{"formula": "SiO₂(101) (α-cristobalite, single SiOH: 4.9 nm⁻²)", "case": "surface O atom (bonded to H and Si, and to Hf of the adsorbate; level with the adsorbate-free surface's top heavy atom) beside the adsorbed product of the step O-H* + Hf(OEt)4 → O-Hf(OEt)3* + EtOH, at a coverage of 0.61/nm²", "xc": "r2SCAN on r2SCAN+rVV10 geometries", "remark": "the product may have lower forms", "ground-state partial charge on O from Bader analysis [e]": -1.47, "net Bader charge of the core-ionized oxygen atom, core-hole charge included [e]": -0.89}